[DFT (PBEsol)] Al diffusion along the coincidence interface of Cu(111) with bcc Ta(110), 14:10 surface unit cells, twist angle 10.2°, in-plane strain in Ta of 3.1% and -2.7% (remark: the same calculation in r2SCAN missed its lab check; an idealized interface): substitutional aluminum energy relative to the most stable aluminum state there = 0.00 eV, energy of the Al_Cu–V_Cu pair relative to the most stable Al state there = 0.54 eV